DFT results

An O atom (neighbours Ga at 1.84 Å (which has 3 O), In at 2.12 Å (5 O), In at 2.13 Å (6 O); 2.94 Å from the defect) at an O vacancy (charge 0; the missing O was bonded to 2 Ga and 1 Zn; nearest metals Zn at 1.3 Å, Ga at 1.6 Å, Ga at 1.7 Å, Ga at 3.5 Å and In at 3.8 Å) in reduced-density amorphous InGaZnO4 (ρ = 4.75 g cm⁻³) was studied in HSE06 on r2SCAN geometries (remark: such values missed their lab check; a learned potential made the glass), where its quadrupole coupling C_Q of ¹⁷O equals 5.18 MHz and its field-gradient asymmetry η equals 0.44.
the V + Pd system (two neutral atoms in free space) (lowest state found, head-on (180° c.m. scattering), c.m. energies) was studied in scalar-relativistic CCSD(T) (remark: not checked against measurements; less sure, as one determinant describes the pair poorly), where its distance of closest approach (at 1 eV) equals 1.716 Å and its distance of closest approach (at 3 eV) equals 1.619 Å.
The removal of one surface atom as Cu(g) on I-covered Cu(110) at a coverage of 8.4 I atoms/nm², starting from the clean surface (0.72 nm² supercell) was studied in r2SCAN+rVV10 (remark: not checked against measurements; a rebuilt layer, which a real surface needn't reach; an upper bound), where its removal energy (at the easiest site found, with any ligands taken from the surface) equals 4.31 eV.
Within r2SCAN+rVV10, the reaction C5H15N2Si* + H* → CH4 + C4H12N2Si* at a full inhibitor layer of tris(dimethylamino)(methyl)silane (bound by SiMe(NMe2)3 + H* → SiC5H15N2* + C2H7N; 1.4 per nm²) on a-SiO2 slab with 4.1 surface OH per nm² (surface cell area 1.45 nm²) (remark: this method missed its lab check on layers' densities and losses; one patch of a glass that a learned potential made; the slab has a lower form) is found to have a reaction energy (to the adsorbed products) of -0.23 eV, a reaction energy (to the separated products) of -0.07 eV and a desorption energy of the gaseous product of 0.16 eV.
Within PBEsol on r2SCAN geometries, arsenic replacing selenium at the intrinsic stacking fault on the (111) plane in ZnSe (zinc selenide) (F-43m, No. 216) (charge state -1) (remark: not checked against measurements) is found to have a segregation energy (on the site nearest the fault plane, negative if bound, from the side of the polar fault on which the guest's energy is lower) of 0.024 eV and a segregation energy (on the lowest site near the fault, negative if bound, from the side of the polar fault on which the guest's energy is lower) of 0.006 eV.
Co impurity at the hcp Ru (11-24)[1-100] symmetric tilt GB (substitutional solute on the Ru site, 1.55 atoms nm⁻²) was studied in DFT (r2SCAN) (remark: the functionals differ on the solute's moment), where its magnetic moment of the Co solute equals 1.62 μB.
Within r2SCAN-D4//ωB97X-D3(BJ), the gas-phase dissociative ionization e⁻ + MoCl4(NCMe)2 → MoCl3(NCMe)2⁺ + Cl + 2 e⁻ (NCMe: acetonitrile) (remark: not checked against measurements) is found to have a thermochemical threshold energy at 0 K of 8.94 eV.
the reaction ScCl* + H* → Sc* + HCl* on Al/Sc-terminated Al3Sc(111) was studied in rev-vdW-DF2 (remark: this method missed its lab check; no saddle, and the path may rise further), where its energy of the proposed path's top above the separately adsorbed reactants equals 2.90 eV.
CF3C(O)2CHC(CF3)O/Rh(111) was studied in rev-vdW-DF2 (remark: this method missed its lab check), where its formation energy (against H2O(g), CH4(g), HF(g) and H2(g)) equals 9.32 eV.
the Mo/W2C/Mo via interface, bcc (110) on both sides, with ≈10 Å of melt-quenched W2C (best of 3 small samples by total energy, bottom/middle/top order, close-packed rows ∥ close-packed rows) was studied in r2SCAN + Landauer transport (remark: this method missed its lab check on sharp joins of pure metals; a learned potential made the glass; the film has reacted with the leads), where its specific resistance equals 2.57 fΩ m², its mean electron reflection probability equals 74.8 % and its Landauer conductance per area equals 0.2914 ×10¹⁵ S/m².
an additional O atom in a-Ta50C25N25 (single cell, lowest-energy site, Ta neighbors at 1.98, 1.99 and 2.17 Å, no ZPE) was studied in DFT (r2SCAN) (remark: not checked against measurements; a learned potential made the glass), where its solution energy at the most stable site (per atom, from triplet O2 gas) equals -3.66 eV.
a ligand-transfer intermediate in the gas-phase reaction MoCl4 + AlH3 → MoHCl3 + AlH2Cl (spin triplet, original bonds retained alongside the new ones) was studied in ωB97X-D3(BJ), where its Mo-Cl distance (bond that the reaction breaks) equals 2.56 Å, its Mo-Cl Mayer bond order (bond that the reaction breaks) equals 0.49, its Al-H distance (bond that the reaction breaks) equals 1.79 Å, its Al-H Mayer bond order (bond that the reaction breaks) equals 0.30, its Mo-H distance (bond that the reaction forms) equals 1.74 Å and its Mo-H Mayer bond order (bond that the reaction forms) equals 0.66.